Calculated properties

Calculations on trigonal AlInNSb (P3m1, No. 156) with GGA-PBEsol (remark: doubtful) yield a Fermi-surface average of v_F of 4.357 10⁵ m/s. Calculations on tetragonal AsFSr2 (P4/mmm, No. 123) (-3% biaxial strain in the (001) plane) with r²SCAN yield an E_strained − E_unstrained of 24.58 meV/atom and an average in-plane stress (σ_xx + σ_yy)/2 (tensile > 0) of -5.120 GPa. With CHGNet 0.3.0 (machine-learned potential), we obtain for trigonal Co3GeMg2O6 (P3m1, No. 156) (remark: without LO-TO splitting) a highest-frequency Γ mode without LO–TO splitting of 551 cm⁻¹. Calculations on monoclinic LN (LiNbO3) (P2_1/c, No. 14) (+3% uniaxial strain along [010], other dimensions held) with GGA-PBEsol yield an E_strained − E_unstrained of 4.738 meV/atom and an axial stress under uniaxial loading (tensile positive) of 4.713 GPa. Calculations on PdBi (Fm-3m) with GGA-PBE yield an electronic density of states near the Fermi level (within about 0.2 eV) of 0.504 states/eV per atom and a Fermi-surface average of v_F of 10.69 10⁵ m/s. With GGA-PBEsol, we obtain for orthorhombic FeNi (Imma, No. 74) a ρ of 8.808 g/cm^3, a mean NN distance of 2.474 Å, an a-axis lattice constant of 4.948 Å, a lattice constant b of 7.004 Å and a cell length c of 4.985 Å. Experiment gives FeNi (tetrataenite, P4/mmm) a density of 8.28 g/cm³. Calculations on zinc-blende GaP (F-43m) with r²SCAN yield a hole conductivity effective mass (directional harmonic mean) of 0.227 m_e. In experiments on it, the hole mass is 0.5 m_e (mean value). With SevenNet-0 (machine-learned potential), we obtain for HfZr3S8 (I-42m) (remark: without LO-TO splitting) a highest-frequency Γ mode without LO–TO splitting of 331 cm⁻¹.